First-principles data

low-density a-InGaZnO4 (ρ = 5.24 g/cm³), O atom (bonded to 1 Ga and 3 Zn; 3.69 Å from the defect) at interstitial H (charge -1; as H on metal; nearest metals Ga at 1.5 Å, Ga at 2.8 Å, Zn at 3.0 Å, Ga at 3.1 Å and Zn at 3.7 Å) by HSE06 on r²SCAN geometries (remark: such values missed their lab check; a learned potential made the glass; usually not the lowest form at this charge) => quadrupole coupling C_Q of ¹⁷O 2.50 MHz